First-principles data

SiN:H (amorphous, H content 20 at.%, model Si₄₄N₆₂H₂₆), one NH3 molecule, deepest energy well in a single cell, centered 0.93 Å from the closest atom of the undisturbed matrix, with a closest contact of 1.89 Å between N and H by PBE0-D3(BJ) on r2SCAN+rVV10 geometries (remark: not checked against measurements; the glass is a bond-switching model; for the intact gas, which may also react with the glass; counted from a lower form of the glass) -> solution energy (relative to the free gas, negative if bound) -0.63 eV